Calculated properties

| Crystal | Symmetry | Case | Theory | Remark | Result |
|---|---|---|---|---|---|
| dissociation of adsorbed SiCl<sub>2</sub>F<sub>2</sub> into SiCl<sub>2</sub>F* and F* on Si-terminated TaSi<sub>2</sub>(10-12) | - | - | optB88-vdW//rev-vdW-DF2 | the same calculation in rev-vdW-DF2 missed its lab check; the saddle is mainly another motion than the bond's breaking | forward barrier E<sub>a</sub>,fwd, referenced to the adsorbed reactant 0.71 eV; E<sub>a</sub>,app (from the gas-phase reactant) 0.28 eV |
| RP-type layered perovskite Sr<sub>3</sub>Ti<sub>2</sub>O<sub>7</sub> | - | I4/mmm phase, (001) film, biaxial strain of 0% | DD-PBE0 on r2SCAN+rVV10 geometries | not checked against measurements | calculated energy band gap 3.61 eV |
| B2* → 2 B* on Si-terminated IrSi(011) (b < a < c setting) | - | - | rev-vdW-DF2 | this method missed its lab check | forward barrier E<sub>a</sub>,fwd, referenced to the adsorbed reactant 1.36 eV |
| O-vacancy defect near the interface of an amorphous HfO<sub>2</sub> film on amorphous InGa<sub>3</sub>Zn<sub>2</sub>O<sub>8</sub> | - | distance to interface 2 = 4.0 Å, in a-InGa<sub>3</sub>Zn<sub>2</sub>O<sub>8</sub>, nearest neighbors 1 × Ga, 3 × In | DFT (r2SCAN) | one site in one model; one charge is only metastable; the glass itself may hold the carrier; includes a wider rearrangement of the stack; not converged with the cell's size; a lower structure may be missing; the same calculation in HSE06 missed its lab check | trap energy E<sub>T</sub> − E<sub>V</sub> for the +2/0 transition, with respect to the a-InGa<sub>3</sub>Zn<sub>2</sub>O<sub>8</sub> valence band 1.92 eV |
| Si(110), with one H on each top Si atom, after replacing 0.8 H per nm² by F | - | 1.25 nm² cell | HSE06//r2SCAN+rVV10 | r2SCAN+rVV10 missed its lab check on level shifts | energy of the highest occupied electronic state in the slab's upper half, with the vacuum level at zero -5.20 eV; LUMO level of the upper half of the slab relative to vacuum -3.55 eV |
| (-111)-oriented monoclinic HfO<sub>2</sub> after surface hydroxylation (2.3 × 10¹⁴ terminal and 2.3 × 10¹⁴ bridging OH groups/cm²) | - | C atom (bonded to 2 H, N and C) of intact adsorbed (3-aminopropyl)triethoxysilane, coverage 0.76 × 10¹⁴ cm⁻² | r2SCAN ΔSCF on r2SCAN+rVV10 geometries | not checked against measurements; partly dissociated, with a bond stretched by over 18%; a bond of the surface opens | core-level C 1s binding-energy shift (relative to C bonded to 2 H, N and C in gaseous APTES) 0.10 eV; initial-state part of the C 1s shift (relative to C bonded to 2 H, N and C in gaseous APTES) 1.21 eV; final-state (screening) part of the C 1s shift (relative to C bonded to 2 H, N and C in gaseous APTES) -1.11 eV |
| dissociative electron capture by gaseous O<sub>2</sub>CH to give HCO⁻ and atomic oxygen | - | parent molecule: the neutral radical of the formato ligand | PBE0-D3(BJ)//ωB97X-D3(BJ) | not checked against measurements | thermodynamic threshold energy at 0 K 4.17 eV |
| cubic scandium sesquioxide | Ia-3, #206 | H in an interstitial position, charge +1, atom: Sc with 6 O at 2.01 to 2.43 Å, 3.4 Å from the defect | HSE06 ΔSCF on r2SCAN geometries | such values missed their lab check, which had only other elements | Sc 2p core-level shift relative to the same site in the perfect crystal 0.49 eV; ΔE<sub>B</sub>(Sc 2p) relative to the perfect-crystal Sc site average 0.46 eV |